HSE06 on r2SCAN geometries predicts that In2O3:Hf (Ia-3, [Hf] = 9.5×10²⁰ cm⁻³, 3.12% of In sites) (periodic array of neutral dopants, site beside 6 O, at the undoped r2SCAN lattice, site symmetry 2, no spin-orbit coupling) (remark: this method missed its lab check; another form is close in energy, and other methods may prefer it) has a rise of the absorption edge (undoped host with as many electrons in rigid bands) of 1.213 eV, an optical effective mass (undoped host with as many electrons in rigid bands) of 0.375 m_e and a unscreened plasma energy (undoped host with as many electrons in rigid bands) of 1.87 eV.
TASK on r2SCAN geometries gives Ta-substituted beta-Ga2O3 (C2/m, Ga-site fraction 1.67%, dopant concentration 6.3×10²⁰ cm⁻³) (periodic array of neutral dopants, site beside 6 O, at the undoped r2SCAN lattice, no spin-orbit coupling) (remark: the same calculation in HSE06 missed its lab check) a rise of the absorption edge (undoped host with as many electrons in rigid bands) of 0.781 eV, an optical effective mass (undoped host with as many electrons in rigid bands) of 0.406 m_e and a unscreened plasma energy (undoped host with as many electrons in rigid bands) of 1.47 eV.
HSE06 on r2SCAN geometries predicts that Ta-substituted SnO2 (P42/mnm, 3.12% of the Sn sublattice, dopant concentration 8.6×10²⁰ cm⁻³) (periodic array of neutral dopants, at the undoped r2SCAN lattice, no spin-orbit coupling) (remark: this method missed its lab check) has a rise of the absorption edge (undoped host with as many electrons in rigid bands) of 1.295 eV, an optical effective mass (undoped host with as many electrons in rigid bands) of 0.361 m_e and a unscreened plasma energy (undoped host with as many electrons in rigid bands) of 1.81 eV.
HSE06 on r2SCAN geometries predicts that GaAs (F-43m) with Ge on 3.7% of the Ga sites (8.1×10²⁰ cm⁻³) (periodic array of neutral dopants, at the undoped r2SCAN lattice, no spin-orbit coupling) (remark: this method missed its lab check) has a rise of the absorption edge (undoped host with as many electrons in rigid bands) of 0.811 eV, an optical effective mass (undoped host with as many electrons in rigid bands) of 0.204 m_e and a unscreened plasma energy (undoped host with as many electrons in rigid bands) of 2.34 eV.
TASK on r2SCAN geometries gives Si-doped InP (F-43m, 3.1×10²⁰ cm⁻³, 1.56% of P sites substituted) (periodic array of neutral dopants, at the undoped r2SCAN+rVV10 lattice, no spin-orbit coupling) (remark: the same calculation in HSE06 missed its lab check) a rise of the absorption edge of 0.126 eV, an optical effective mass of the holes of 0.546 m_e and a unscreened plasma energy of 0.880 eV.
LAK on r2SCAN geometries gives Zn-doped InAs (F-43m, 6.6×10²⁰ cm⁻³, 3.7% of In sites substituted) (periodic array of neutral dopants, at the undoped r2SCAN+rVV10 lattice, no spin-orbit coupling) (remark: the same calculation in HSE06 missed its lab check) a rise of the absorption edge of 0.370 eV, an optical effective mass of the holes of 0.500 m_e and a unscreened plasma energy of 1.35 eV.
LAK on r2SCAN geometries gives S-doped GaAs (F-43m, 6.9×10²⁰ cm⁻³, 3.12% of As sites substituted) (periodic array of neutral dopants, at the undoped r2SCAN lattice, no spin-orbit coupling) (remark: the same calculation in HSE06 missed its lab check; the sampled k-points may miss some valleys) a rise of the absorption edge (undoped host with as many electrons in jellium) of 0.636 eV, an optical effective mass (undoped host with as many electrons in jellium) of 0.211 m_e and a unscreened plasma energy (undoped host with as many electrons in jellium) of 2.12 eV.
TASK on r2SCAN geometries predicts that R3m-phase InGaZnO4 doped on the Zn site at Sb/(Sb + Zn) = 11.1 at.% (1.4×10²¹ Sb atoms/cm³) (crystal with Ga and Zn in separate layers, periodic array of neutral dopants, at the undoped r2SCAN lattice, no spin-orbit coupling) (remark: the same calculation in HSE06 missed its lab check) has a rise of the absorption edge (undoped host with as many electrons in rigid bands) of 1.265 eV, an optical effective mass (undoped host with as many electrons in rigid bands) of 0.476 m_e and a unscreened plasma energy (undoped host with as many electrons in rigid bands) of 1.99 eV.
TASK on r2SCAN geometries predicts that R3m-phase InGaZnO4 doped on the O site at H/(H + O) = 6.25 at.% (3.1×10²¹ H atoms/cm³) (crystal with Ga and Zn in separate layers, periodic array of neutral dopants, site beside 1 Ga and 3 Zn, at the undoped r2SCAN lattice, no spin-orbit coupling) (remark: the same calculation in HSE06 missed its lab check) has a rise of the absorption edge (undoped host with as many electrons in rigid bands) of 1.906 eV, an optical effective mass (undoped host with as many electrons in rigid bands) of 0.655 m_e and a unscreened plasma energy (undoped host with as many electrons in rigid bands) of 2.54 eV.
LAK on r2SCAN geometries predicts that ZnO (P63mc) with La on 2.78% of the Zn sites (1.2×10²¹ cm⁻³) (periodic array of neutral dopants, at the undoped r2SCAN lattice, no spin-orbit coupling) (remark: the same calculation in HSE06 missed its lab check) has a rise of the absorption edge (undoped host with as many electrons in rigid bands) of 1.319 eV, an optical effective mass (undoped host with as many electrons in rigid bands) of 0.469 m_e and a unscreened plasma energy (undoped host with as many electrons in rigid bands) of 1.86 eV.
DFT (r2SCAN) gives thallium-doped germanium (Fd-3m) with a substitutional dopant concentration of 6.8×10²⁰ cm⁻³ (1.56 at.%) (periodic array of neutral dopants, at the undoped r2SCAN lattice, no spin-orbit coupling, conduction band edge taken at L) (remark: the same calculation in HSE06 missed its lab check) a rise of the absorption edge (undoped host with as many holes in rigid bands) of 0.637 eV, an optical effective mass (undoped host with as many holes in rigid bands) of 0.287 m_e and a unscreened plasma energy (undoped host with as many holes in rigid bands) of 1.81 eV.
DFT (r2SCAN) gives InAs (F-43m) with C on 3.12% of the As sites (5.6×10²⁰ cm⁻³) (periodic array of neutral dopants, at the undoped r2SCAN+rVV10 lattice, no spin-orbit coupling) (remark: the same calculation in HSE06 missed its lab check) a rise of the absorption edge of 0.300 eV, an optical effective mass of the holes of 0.489 m_e and a unscreened plasma energy of 1.25 eV.